Calculated properties

ZnCaGe (space group P63/mmc), neutral Zn_{Ge}, 24-atom cell; DFT (PBEsol); density of states N(E) averaged over approximately EF ± 0.4 eV 0.294 states/eV per atom
ordered CdS0.5Se0.5 (space group I212121), neutral Vac_{Se} (site 1 of 2), 32-atom cell, from the pure elements; DFT (PBEsol); defect formation enthalpy ΔHf 2.69 eV
La2Sb(101) (space group P4/nmm), 12.3 Å film; DFT-LDA (remark: doubtful); density of states N(E) averaged over approximately EF ± 0.2 eV 1.335 states/eV per atom
Y2PdGa2 (space group C2/m); DFT (PBEsol); density of states N(E) averaged over approximately EF ± 0.2 eV 0.726 states/eV per atom; modulus of rigidity (Hill average) 36.96 GPa; aggregate Young's modulus Y (VRH) 97.36 GPa; Poisson's ratio νH in the Hill approximation 0.317; aggregate compressional wave velocity VP 4.519 km s⁻¹; aggregate shear-wave velocity VS 2.338 km s⁻¹
Al2Ga2YLa (space group P-3m1); PET-MAD-S 1.6 (machine-learned potential); formation energy per atom -0.69 eV atom⁻¹
Ga3Co2 (space group P-3m1), neutral Ga_{Co}, 30-atom cell, Ga-rich; HSE06 hybrid DFT (remark: doubtful: it includes the strain energy of another functional's geometry); defect formation enthalpy ΔHf -0.80 eV
B4 MgSe, Ir_{Mg}, 6.25% Ir; SCAN+rVV10; net spin magnetisation per cell 3 μ_B; maximum local spin moment 1.825 μ_B
NbSe2Cl2 (space group P-1); HSE12s; calculated energy gap 1.94 eV
Cd3SbClI2 (space group Pm); optB88-vdW; calculated maximum bandgap in the neighbourhood of the Fermi energy 0.625 eV; calculated E_gap (HOMO-LUMO) 0.625 eV
Sr3Al2Si2 (space group C2/m), Sn substituting for Al, 1 in 10; DFT (PBEsol); density of states N(E) averaged over approximately EF ± 0.4 eV 0.376 states/eV per atom
BaSI(010) (space group C2/m), 6.4 Å film; HSE06 hybrid DFT; EA 2.11 eV
LaYTl2S4 (space group P2/m), neutral La-on-Tl antisite (site 1 of 2), 32-atom cell, from the pure elements; DFT-LDA (remark: doubtful: it includes the strain energy of another functional's geometry); defect formation enthalpy ΔHf -1.10 eV
Fe(0001) (space group R-3m), 13.5 Å film; DFT-LDA (remark: doubtful: it includes the strain energy of another functional's geometry); surface energy σ 3.30 J m⁻²; vs lab value: Fe (Im-3m): mean surface energy = 2.1 J/m² (generally measured just below the melting point)
NbCuK2S4 (space group Fddd); HSE06 hybrid DFT; calculated maximum bandgap in the neighbourhood of the Fermi energy 3.033 eV; calculated E_gap (HOMO-LUMO) 3.033 eV
SnCuRhTi(110) (space group F-43m), 6.6 Å film; HSE06 hybrid DFT (remark: doubtful: it includes the strain energy of another functional's geometry); surface energy σ 1.60 J m⁻²
SnPd6Cr (space group P4/mmm), neutral Pd_{Cr}, 32-atom cell, from the pure elements; r2SCAN meta-GGA; defect formation enthalpy ΔHf 0.43 eV